First-principles data

| Formula | System | Method | Remark | BE(Ta 4f7/2) relative to the Fermi edge with single-line experimental calibration [eV] | Tantalum 4f7/2 core-electron binding energy shift (ΔCEBE) from the same level in the substrate [eV] | Initial-state Ta 4f7/2 chemical shift referenced to the substrate signal [eV] | Final-state (screening) contribution to the Ta 4f7/2 binding energy shift from the substrate line [eV] |
|---|---|---|---|---|---|---|---|
| clean Ta(110) | surface Ta atom (bonded to 10 Ta, and to 5 C of the adsorbate; level with the adsorbate-free surface's top heavy atom) beside intact adsorbed HfCp(NMe2)3, adsorption density 0.81 nm⁻² | r2SCAN ΔSCF on r2SCAN+rVV10 geometries | its lab check passed, but had no case like this; partly dissociated, with a bond stretched by over 18% | 22.12 | 0.56 | 0.50 | 0.06 |